First-principles data

low-density a-InGaZnO4 (ρ = 5.24 g/cm³), Ga atom (bonded to 4 O; 3.40 Å from the defect) at an O vacancy holding one H (charge -1; as H on metal; the missing O was bonded to 1 In, 1 Ga and 1 Zn; nearest metals Ga at 1.7 Å, Zn at 1.9 Å, Zn at 2.9 Å, In at 3.2 Å and In at 3.6 Å) by DFT (r2SCAN) (remark: not checked against measurements; a learned potential made the glass; it may ionize in a larger cell; metals trap two of the electrons, and in HSE06 such forms are almost never as stable as charge +1; without the cell's charged background, about 0.2 eV higher per unit of positive charge; with the core hole its sign may differ) => initial-state Ga 1s core-level shift (CLS) from the mean Ga binding energy in the defect-free film 0.08 eV, Ga 1s binding energy shift in the initial-state approximation, relative to the same atom without the defect -0.04 eV